{"compound": "aniline adsorbed on bare Re(0001)", "system": "coverage 0.95 per nm², intact", "method": "rev-vdW-DF2", "shortest bond length between an C atom of the adsorbate and an Re atom of the surface [Å]": 2.22}